[r2SCAN+U+rVV10 shifted to the HSE06 gap] Br3 H2 Ti1 (P63/mmc): long-wavelength index of refraction = 1.92, high-frequency dielectric constant = 3.69, refractive index n (λ = 589 nm) = 2.01, long-wavelength refractive-index anisotropy = 0.158, Δn at 589 nm = 0.192, absorption threshold for vertical transitions at α = 1 μm⁻¹ = 3.59 eV
[r2SCAN shifted to the HSE06 gap] C1 Na2 O3 (C2/m): long-wavelength index of refraction = 1.52, high-frequency dielectric constant = 2.32, refractive index n (λ = 589 nm) = 1.54, long-wavelength refractive-index anisotropy = 0.158, Δn at 589 nm = 0.166, reciprocal dispersive power = 64 [experimental value: refractive index = 1.535 (powder)]
[r2SCAN shifted to the HSE06 gap] Ag2 Ba1 F8 Ru1 (P2/m): long-wavelength index of refraction = 1.73, high-frequency dielectric constant = 2.99, refractive index n (λ = 589 nm) = 1.81, long-wavelength refractive-index anisotropy = 0.117, Δn at 589 nm = 0.200, absorption threshold for vertical transitions at α = 1 μm⁻¹ = 2.51 eV
[r2SCAN+U shifted to the HSE06 gap] Cr4 F11 O1 (P2): long-wavelength index of refraction = 1.75, high-frequency dielectric constant = 3.08, refractive index n (λ = 589 nm) = 1.83, long-wavelength refractive-index anisotropy = 0.306, Δn at 589 nm = 0.434, absorption threshold for vertical transitions at α = 1 μm⁻¹ = 3.05 eV